| Crystal | Symmetry | System | Functional | Remark | b(⁹¹Zr) (axial hf coupling, A∥ = a + 2b) [MHz] |
|---|---|---|---|---|---|
| zirconium silicate (ZrSiO4) | I4_1/amd | vacancy-P pair (v_{Zr}–P_{Si}), charge 0, spin 1/2, about C1 symmetry, nucleus: Zr with 8 O at 2.12 to 2.28 Å, 4.22 Å from the atom with the most spin | r²SCAN on HSE06 geometries | this charge is never the stable one; the isotropic part lacks core polarization; in a test radical the isotropic part was over 25% off the all-electron value | -0.18 |
| monoclinic ZrO2 | P21/c | Sr on Zr's site next to Ta on Zr's site, charge 0, spin 1/2, about C1 symmetry, nucleus: Zr with 7 O at 1.98 to 2.47 Å, 2.1 Å from the atom with the most spin | r²SCAN on HSE06 geometries | this charge is never the stable one; the isotropic part lacks core polarization; in a test radical the isotropic part was over 25% off the all-electron value | -1.02 |
| HZO (HfZrO4) | Pc | Sr-Si pair (Sr_{Hf}–Si_{Hf}), polar orthorhombic phase, Hf and Zr in alternate (001) planes, charge -1, spin 1/2, about C1 symmetry, nucleus: Zr with 7 O at 2.05 to 2.27 Å, 2.27 Å from the atom with the most spin | DD-PBE0 on HSE06 geometries | this charge is never the stable one; the isotropic part lacks core polarization | 0.40 |
| wurtzite AlN | P63mc | Zr on Al's site, charge -1, spin 1, about C3v symmetry, nucleus: Zr with 5 N at 2.14 to 2.66 Å, part of the defect and with the most spin | r²SCAN on HSE06 geometries | hardly checked against measurements for such a metal; the orbital term is left out, and may be large; the isotropic part lacks core polarization; in a test radical the isotropic part was over 25% off the all-electron value | -5.76 |